Simulation summary

elementary step CH3CH(CH3)OH* → CH3C(CH3)OH* + H* on the Ir(111) surface precovered by 2.5 Me-amd nm⁻², 1.61 nm² cell, Me-amd: N,N'-dimethylacetamidinate
functional: harmonic transition-state theory on r2SCAN+rVV10//rev-vdW-DF2
remark: the same calculation in rev-vdW-DF2 missed its lab check on clean surfaces' barriers; any barrier to entering the layer is left out; may be too fast, as any rise to the separated fragments isn't counted
base-10 logarithm of the reaction probability per incident gas molecule at 300 °C, if not blocked by the layer: -3.8